1. amorphous InGaZnO4 with a low mass density of 5.24 g cm⁻³, 24 Zn atoms, defect-free, melt-quenched sample 1: LAK on r²SCAN geometries (remark: such values missed their lab check; a learned potential made the glass) mean size of the quadrupole coupling C_Q of ⁶⁷Zn (over all) 26.6 MHz, mean size of the quadrupole coupling C_Q of ⁶⁷Zn (over the 3 bonded to 3 O) 50.5 MHz, mean size of the quadrupole coupling C_Q of ⁶⁷Zn (over the 19 bonded to 4 O) 23.5 MHz
2. 4H-carborundum, Se-on-C substitution (SeC), 4H, C h-site, charge state 0, defect density 1e20 cm-3, isotropic average: r²SCAN + T-matrix and Boltzmann transport (remark: this method missed its lab check) lattice thermal conductivity at 300 K (free paths limited by boundaries to 20 nm) 23.3 W/(m K), lattice thermal conductivity at 300 K (free paths limited by boundaries to 100 nm) 46.1 W/(m K), lattice thermal conductivity at 300 K (free paths limited by boundaries to 1000 nm) 77.8 W/(m K)
3. V_O in a-In-Ga-Zn-O (In:Ga:Zn = 1:4:1), S7 (174-atom structural model): HSE06 + transition-state theory with r²SCAN prefactors (remark: a learned potential made the glass; not checked against measurements) log10 of the defect's diffusivity in cm²/s (at 100 °C, Fermi level at the conduction band minimum, with trapping at charge 0) -25.4, log10 of the defect's diffusivity in cm²/s (at 200 °C, Fermi level at the conduction band minimum, with trapping at charge 0) -20.3, log10 of the defect's diffusivity in cm²/s (at 300 °C, Fermi level at the conduction band minimum, with trapping at charge 0) -17.1, log10 of the defect's diffusivity in cm²/s (at 400 °C, Fermi level at the conduction band minimum, with trapping at charge 0) -14.8
4. single Zn adatom on monolayer MoS2: r²SCAN+rVV10 distance to the nearest S atom (at the easiest hop's saddle) 3.23 Å, height above the clean surface's outermost atom (at the easiest hop's saddle) 2.80 Å, Bader charge (at the easiest hop's saddle) 0.09 e, magnitude of its Hirshfeld spin moment (at the easiest hop's saddle) 0.00 μB
5. gaseous Zr(GeH3)Cl3⁻, doublet, anion of: trichloro(germyl)zirconium: ωB97X-D3(BJ) Hirshfeld charge on the Zr atom 0.32 e, Hirshfeld charge on the germyl ligand -0.38 e, least positive Hirshfeld charge on one Cl atom -0.33 e, most positive Hirshfeld charge on one Cl atom -0.30 e, Hirshfeld spin population on the Zr atom 0.82, Hirshfeld spin population on the germyl ligand 0.07
6. bare Cu(111), ordered monolayer of the carboxylic acid C12H25NO2 (R-COOH → RCOO* + ½ H2, R = 11-aminoundecyl), 3.64 molecules per nm², 1 per cell: optB88-vdW on rev-vdW-DF2 geometries (remark: this kind of calculation missed its lab check; such changes were mostly too negative; noisy by about 0.05 eV) change in work function on coating -1.49 eV
7. aqueous conversion of [Ni(HO2)(OH)(H2O)4] (octahedral, triplet, ligand bound by 1 O, protonated at O) to [Ni(HO2)(OH)(H2O)3] (square pyramidal, triplet, ligand bound by 1 O, protonated at O), balanced by liquid water; ligand, in any protonation state: peroxide: ωB97M-V/SMD//B3LYP-D4 with no outer waters (remark: not checked against measurements) standard Gibbs energy change at 25 °C 16.4 kJ/mol
8. unsupported (110) nanosheet comprising 5 cationic layers of orthorhombic Pca21-HfO2, polar axis ∥ c, adsorbate-free: r²SCAN on r²SCAN+rVV10 geometries (remark: not checked against measurements) surface energy (mean of both faces) 1.9 J/m2, energy relative to the bulk monoclinic (P21/c) phase 938.6 meV per cation, energy of the crystal that it was cut from relative to the bulk monoclinic (P21/c) phase 61.7 meV per cation, magnitude of the difference between its faces' vacuum levels 0.11 eV
9. a-Si4O5N2, one H2O molecule, at one cell's bottleneck, in a ring of 9 Si, 2 N and 7 O atoms, centred 2.12 Å from the nearest atom of the undisturbed glass, closest contact O to Si 2.03 Å: r²SCAN on r²SCAN+rVV10 geometries (remark: not checked against measurements; a learned potential made the glass; for the intact gas, which may also react with the glass; a lower path may be missing; the top is approximate, as no saddle converged) barrier to permeation (highest point of the easiest path through the glass, relative to the free gas) 0.28 eV, barrier to diffusion (highest point of the easiest path through the glass, relative to the lowest site) 1.21 eV
10. gas-phase reaction GeMe3Cl → GeMe3 + Cl: PBE0-D3(BJ) bond dissociation enthalpy at 298 K 433.1 kJ/mol, reaction entropy at 298 K and 1 bar 138 J/(mol K)
11. gaseous LuO, name: lutetium monoxide: ωB97M-V//ωB97X-D3(BJ) Lu 6s share of the extra electron's orbital in the relaxed anion 80 %, share of the extra electron's orbital in the relaxed anion that lies outside the free atoms' occupied shells 14 %, root-mean-square radius of the extra electron's orbital in the relaxed anion 2.5 Å
12. gaseous TaCl3(OEt), name: trichloro(ethoxo)tantalum: B2GP-PLYP-D3(BJ)//ωB97X-D3(BJ) (remark: not checked against measurements) vertical ionization energy 6.98 eV, adiabatic ionization energy 6.18 eV, vertical electron affinity 0.66 eV, adiabatic electron affinity 1.46 eV, anion vertical detachment energy 2.24 eV
13. hydroxylated α-Al2O3(0001) slab carrying 15.3 bridging OH groups per square nanometer of surface, C atom (in C13H17HfO; bonded to 3 H and C; C-C 1.50 Å) of the adsorbed product of the step O-H* + Hf(MeCp)2Me(OMe) → O-Hf(MeCp)2(OMe)* + CH4, surface coverage 0.73 nm⁻²: r²SCAN ΔSCF on r²SCAN+rVV10 geometries (remark: not checked against measurements; the product may have lower forms) core-level C 1s binding-energy shift (relative to C bonded to 3 H and C in gaseous Hf(MeCp)2Me(OMe)) -1.19 eV, initial-state part of the C 1s shift (relative to C bonded to 3 H and C in gaseous Hf(MeCp)2Me(OMe)) -0.40 eV, final-state (screening) part of the C 1s shift (relative to C bonded to 3 H and C in gaseous Hf(MeCp)2Me(OMe)) -0.79 eV
14. CNH2 on the (111) surface of iridium: r²SCAN+rVV10//rev-vdW-DF2 (remark: the same calculation in rev-vdW-DF2 missed its lab check) formation energy (against CH4(g), NH3(g) and H2(g)) 0.54 eV
15. a-TiSi2O6, one H2 molecule, at the minimum-energy site of one simulation cell, centre 3.13 Å from the closest atom of the guest-free glass, closest contact H···O = 2.84 Å: r²SCAN+rVV10 (remark: not checked against measurements; a learned potential made the glass) solution energy (from the free gas, negative if bound) -0.13 eV, zero-point correction to the solution energy 0.06 eV
16. AlN(0001) after 4.0 HF per nm² adsorb on a surface having three Al–NH2 and one Al–NH3 per four top-layer Al atoms, surface unit cell of 1.00 nm²: HSE06//r²SCAN+rVV10 (remark: the polar slab has an unscreened field) shift of the vacuum level from the unmodified surface (against the potential deep in the slab) 0.65 eV